DFT results

zb-Al0.67Sc0.33N:Mg,Si with Mg on 4.17% and Si on 4.17% of cation sites (fully relaxed, single Al28Sc16Si2Mg2N48 SQS) was studied in r²SCAN+rVV10, where its effective coordination number of Al equals 4.0, its average bond length of Al equals 1.910 Å, its effective coordination number of Sc equals 4.0, its average bond length of Sc equals 2.070 Å, its effective coordination number of Mg equals 4.0 and its average bond length of Mg equals 2.063 Å.